DFT results

FeSi-type CoGe, Si atom occupying a Ge lattice site (SiGe), 1 out of 16 | PBE | ΔE_sub: -0.67 eV
GeSb2Se2Te2 (No. 160), 2D sheet, 1 monolayer | rev-vdW-DF2 (remark: doubtful) | VBM depth below vacuum: 5.91 eV
hafnium titanium selenide (HfTiSe4) (No. 164), neutral Ti vacancy defect (VTi), cell size N_atoms = 24 | LDA | electronic DOS in a window of about ±0.4 eV centered on the Fermi energy: 0.384 states/eV per atom
(111) fluorite-type CoSi2 surface, slab thickness = 12.4 Å | PBEsol | electronic DOS in a window of about ±0.2 eV centered on the Fermi energy: 0.531 states/eV per atom
Hf3SnSe2S6 (C2/m), sheet, 2 layers | r2SCAN+D3(BJ) | E_vac − E_CBM: 6.30 eV
indium gallium aluminum oxide (InGaAl2O6) (No. 146), neutral In antisite on the Al site (InAl) (site 2 of 2), cell size N_atoms = 40 | HSE06@PBE | calculated maximum gap around the Fermi energy: 4.793 eV | calculated highest occupied to lowest unoccupied eigenvalue gap: 4.793 eV
cerium iron silicide (CeFeSi) (No. 129), (100) face, slab thickness = 8.0 Å | PBEsol | surface energy: 1.58 J m⁻²
calcium zinc oxide (CaZn3O4) (No. 38), (010) face, slab thickness = 3.9 Å | PBEsol | workfunction: 5.62 eV
WAs2 (C2/m), (110) surface, 9.3 Å film | PBE | mean nearest-neighbour (NN) spacing: 2.550 Å | z_max − z_min of the slab's atomic positions: 8.448 Å | minimum nearest-neighbour distance: 2.457 Å
Sb2S2BrI (Pmn21) | PBE+D3(BJ) | lowest optical phonon frequency at Γ (imaginary shown as negative): 31.05 cm-1 | average electronic part of the relative permittivity: 9.908 | static refractive index n(0) averaged over directions: 3.148
Hf2Mo2C3 (R3m) | PBE | electronic DOS in a window of about ±0.4 eV centered on the Fermi energy: 0.478 states/eV per atom
CNNbTa (No. 156), H atom occupying a N lattice site (HN), 25% H substitution | LAK | electronic DOS in a window of about ±0.4 eV centered on the Fermi energy: 0.382 states/eV per atom
cadmium zinc oxide (CdZn5O6) (No. 156), Ag atom occupying a Zn lattice site (AgZn) (site 2 of 5), 1 out of 20 | optB88-vdW (remark: doubtful) | total spin magnetic moment of the cell: 0.378 μB | highest spin moment of any atom: 0.142 μB
IrNiGaBi intermetallic (No. 31), (100) face, slab thickness = 7.8 Å | r2SCAN | calculated bandgap: 0.00 eV
(11-20) Al3As4Ga2Sb surface (No. 160), slab thickness = 8.2 Å | r2SCAN (remark: doubtful: it includes the strain energy of another functional's geometry) | surface energy: 0.70 J m⁻²
Ga3AlP2As2 (R3m), (11-20) surface, 9.8 Å film | LDA | VBM depth below vacuum: 5.29 eV